DFT results

| Compound | System | Theory | Remark | log10(equilibrium coverage) of the molecularly adsorbed species at 250 °C, as a fraction of sites and with reactions neglected |
|---|---|---|---|---|
| bare (100) face of TiN | tetrakis(dimethylamido)hafnium adsorbed on a full inhibitor layer of ethanol (bound by EtOH → C2H5O* + ½ H2; 6.7 per nm²), less one molecule per cell,, 1.78 nm² cell, gas at 10 Pa | transition-state theory on optB88-vdW//r²SCAN+rVV10 | not checked against measurements; with estimated vibrations | -7.4 |
| Mo(110)-(2×1)-O (0.5 ML, threefold hollow sites) | Mo(CO)6 adsorbed, 1.12 nm² cell, gas at 10 Pa | transition-state theory on rev-vdW-DF2//r²SCAN+rVV10 | not checked against measurements | -10.0 |
| clean Ru(0001) surface | RuO4 adsorbed on a full inhibitor layer of trimethoxy(propyl)silane (bound by Si(nPr)(OMe)3 → SiC6H15O3* + ½ H2; 1.9 per nm²), 1.57 nm² cell, gas at 10 Pa | transition-state theory on r²SCAN+rVV10 | not checked against measurements; with estimated vibrations | 0.0 |
| amorphous SiO2 with 4.1 OH/nm² | HfCl4 adsorbed on a full inhibitor layer of (dimethylamino)trimethylsilane (bound by SiMe3(NMe2) + H* → SiC3H9* + C2H7N; 2.8 per nm²), less one molecule per cell,, 1.45 nm² cell, gas at 10 Pa | transition-state theory on rev-vdW-DF2//r²SCAN+rVV10 | not checked against measurements; one patch of a glass that a learned potential made; the slab has a lower form; with estimated vibrations | -6.7 |
| native cobalt oxide, modelled as wurtzite CoO(0001) with 5.7 bridging OH/nm² | MoF6 adsorbed, 1.40 nm² cell, gas at 10 Pa | transition-state theory on optB88-vdW//r²SCAN+rVV10 | not checked against measurements; includes a rearrangement of the surface; this method nearly closes the oxide's gap | 0.0 |
| amorphous Si3N4 with surface densities of 4.3 NH2 and 4.3 NH per nm² | HfCl4 adsorbed on a full inhibitor layer of hexafluoroacetylacetone (enol) (bound by Hhfac + NH2* → C5HO2F6* + NH3; 1.7 per nm²), less one molecule per cell,, 1.16 nm² cell, gas at 10 Pa | transition-state theory on rev-vdW-DF2//r²SCAN+rVV10 | not checked against measurements; one patch of a glass that a learned potential made; the slab has a lower form; with estimated vibrations | 0.0 |
| clean W(110) surface | bis(ethylbenzene)molybdenum adsorbed on a full inhibitor layer of acetic acid (bound by AcOH → C2H3O2* + ½ H2; 7.4 per nm²), less one molecule per cell,, 1.48 nm² cell, gas at 10 Pa | transition-state theory on optB88-vdW//r²SCAN+rVV10 | not checked against measurements; with estimated vibrations | -7.7 |
| amorphous Al2O3 with 7.2 OH/nm² | GeCl4 adsorbed, 1.11 nm² cell, gas at 10 Pa | transition-state theory on HSE06-D3(BJ)//r²SCAN+rVV10 | not checked against measurements; includes a surface proton's move; one patch of a glass that a learned potential made; the slab has a lower form | -4.4 |